Calculated properties

According to DFT-HSE06, Sc<sub>3</sub>CoAg<sub>2</sub> in Cmmm, orthorhombic ((001)-plane biaxial strain: +1.2%) has a calculated energy band gap of 0.0 eV.

According to vdW-DF-C09, V<sub>2</sub>Se<sub>3</sub> in C2/m, monoclinic (under uniaxial strain of +0.8% in the [010] direction) has a calculated energy band gap of 0.0 eV.